First-principles data

crystal  case  functional  energy separation of the two lowest-lying electronic configurations found at an internuclear distance of 0.6 Å [eV]  energy separation of the two lowest-lying electronic configurations found at an internuclear distance of 0.7 Å [eV]  energy separation of the two lowest-lying electronic configurations found at an internuclear distance of 0.8 Å [eV]  energy separation of the two lowest-lying electronic configurations found at an internuclear distance of 0.9 Å [eV]  energy separation of the two lowest-lying electronic configurations found at an internuclear distance of 1 Å [eV]  energy separation of the two lowest-lying electronic configurations found at an internuclear distance of 1.1 Å [eV]
an isolated pair of neutral Al and Fe atoms  lowest electronic state found  scalar-relativistic r2SCAN  0.30  0.20  0.23  0.72  0.91  0.13